Calculated properties

w-aluminum nitride, Ti_{Al}–Si_{Al} complex, charge -1, spin 3/2, about C1 symmetry, nucleus: Al with 4 N at 1.84 to 1.95 Å, 2.9 Å from the atom with the most spin; HSE06 (remark: the isotropic part lacks core polarization); isotropic component of the aluminum-27 hyperfine interaction 1.06 MHz; ²⁷Al anisotropic hyperfine constant b (A∥ = a + 2b) 2.49 MHz
corundum (alumina), Ga_{Al}–Ga_{Al} complex, charge -1, spin 1/2, about C1 symmetry, nucleus: Al with 6 O at 1.80 to 1.99 Å, 3.72 Å from the atom with the most spin; HSE06 (remark: this charge is never the stable one; the isotropic part lacks core polarization); isotropic component of the aluminum-27 hyperfine interaction 13.4 MHz; ²⁷Al anisotropic hyperfine constant b (A∥ = a + 2b) 0.57 MHz